Simulation summary

formula	space group	system	theory	phonon-limited resistivity at 300 K along the best direction in r2SCAN, with any correction for spin-orbit coupling [μΩ cm]	ratio of the highest to the lowest resistivity by direction in r2SCAN, with any correction for spin-orbit coupling	phonon-limited resistivity at 77 K by Ziman's formula in r2SCAN, with any correction for spin-orbit coupling [μΩ cm]	rise of the phonon-limited resistivity with temperature at 300 K in r2SCAN, with any correction for spin-orbit coupling [% per K]	Drude lifetime of the electrons at 300 K in r2SCAN, with any correction for spin-orbit coupling [fs]	plasma energy in r2SCAN, with any correction for spin-orbit coupling [eV]
Zr3BSe2	P63/mmc	spin-orbit: if heavy	r²SCAN	18.36	5.48	2.75	0.413	16.7	3.40